Calculated properties

| crystal | case | theory | remark | result |
|---|---|---|---|---|
| amorphous SiCN:H dielectric whose H atomic fraction is 39% (represented by Si36N22C28H54) | reaction Si-C + HBr → Si-Br + H-C of one molecule with one Si-C bond, initial state with the molecule beside one typical 1.87 Å bond, which joins the target Si (neighbors: 1 N, 3 C) to the leaving C (neighbors: 2 H, 2 Si, angles to this bond 105°, 113° and 117°) | r2SCAN+rVV10 | the glass is a bond-switching model | Si···C separation of the attacked centre and the leaving atom 1.87 Å; Si(attacked)–Br(molecule) distance 6.00 Å; distance between the Br of the molecule and the transferred H 1.43 Å; distance between the leaving-group carbon and the transferring hydrogen 6.01 Å |
| amorphous silicon oxycarbide with 9% C and no H (modelled as Si42C10O64) | reaction Si-C + HF → Si-F + H-C of one molecule with one Si-C bond, at one 1.97 Å bond picked for a low transition state, with the attacked Si bonded to 2 O and 2 C, and the leaving C to 4 Si at angles of 84°, 104° and 129° to the bond, with the molecule beside it, before it reacts | r2SCAN+rVV10 | the glass is a bond-switching model | Si···C separation of the attacked centre and the leaving atom 1.97 Å; Si(attacked)–F(molecule) distance 2.86 Å; distance between the F of the molecule and the transferred H 0.95 Å; distance between the leaving-group carbon and the transferring hydrogen 3.55 Å |
| organosilicate glass (SiCOH) with CH2 as a quarter of its bridges (modelled as Si32C16O48H32) | reaction Si-C + HF → Si-F + H-C of one molecule with one Si-C bond, at one 1.85 Å bond picked as typical, with the attacked Si bonded to 2 O and 2 C, and the leaving C to 2 H and 2 Si at angles of 105°, 109° and 118° to the bond, in the product | r2SCAN+rVV10 | the glass is a bond-switching model | Si···C separation of the attacked centre and the leaving atom 3.56 Å; Si(attacked)–F(molecule) distance 1.59 Å; distance between the F of the molecule and the transferred H 2.31 Å; distance between the leaving-group carbon and the transferring hydrogen 1.09 Å |
| porous organosilicate glass (SiCOH) with two methyl groups to three Si (modelled as Si27C18O45H54) | reaction Si-CH3 + HCl → Si-Cl + CH4 of one molecule with one Si-CH3 bond, at one 1.84 Å bond picked for a low transition state, with the attacked Si bonded to O at 1.62, O at 1.62, O at 1.63 and C at 1.84 Å, and the leaving C to 3 H and 1 Si at angles of 111°, 111° and 112° to the bond, with the molecule beside it, before it reacts | r2SCAN+rVV10 | the glass is a bond-switching model | Si···C separation of the attacked centre and the leaving atom 1.83 Å; Si(attacked)–Cl(molecule) distance 3.94 Å; distance between the Cl of the molecule and the transferred H 1.30 Å; distance between the leaving-group carbon and the transferring hydrogen 3.23 Å |
| SiOCN (amorphous, 11 at% H, model formula Si40O40N18C10H14) | reaction Si-C + H2 → Si-H + H-C of one molecule with one Si-C bond, at one 1.93 Å bond picked as typical, with the attacked Si bonded to 1 O, 1 N and 2 C, and the leaving C to 4 Si at angles of 102°, 107° and 113° to the bond, in the product | r2SCAN+rVV10 | the glass is a bond-switching model | Si···C separation of the attacked centre and the leaving atom 3.21 Å; interatomic distance from the attacked Si center to the attacking H of the reacting molecule 1.44 Å; distance d(H–H) between the molecule's attacking atom and the atom being transferred 3.19 Å; distance between the leaving-group carbon and the transferring hydrogen 1.11 Å |
| amorphous SiC:H with a hydrogen content of 42 at.% (simulation cell Si40C44H60) | reaction Si-C + NH3 → Si-NH2 + H-C of one molecule with one Si-C bond, at one 1.9 Å bond picked as typical, with the attacked Si bonded to 4 C, and the leaving C to 2 H and 2 Si at angles of 106°, 108° and 109° to the bond, in the product | r2SCAN+rVV10 | the glass is a bond-switching model | Si···C separation of the attacked centre and the leaving atom 3.64 Å; Si(attacked)–N(molecule) distance 1.71 Å; distance between the N of the molecule and the transferred H 2.44 Å; distance between the leaving-group carbon and the transferring hydrogen 1.09 Å |
| SiBCN (amorphous, 8 at% H, model formula Si28B24N54C8H10) | reaction Si-C + HF → Si-F + H-C of one molecule with one Si-C bond, product geometry, one site chosen for a low TS energy (before reaction: bond length 1.9 Å, Si under attack bound to 3 N and 1 C, departing C bound to 2 B and 2 Si at 91°, 109° and 118° from the bond) | r2SCAN+rVV10 | the glass is a bond-switching model; the molecule splits at another bond first; the attacked bond doesn't fully break | Si···C separation of the attacked centre and the leaving atom 1.97 Å; Si(attacked)–F(molecule) distance 1.71 Å; distance between the F of the molecule and the transferred H 2.46 Å; distance between the leaving-group carbon and the transferring hydrogen 1.14 Å |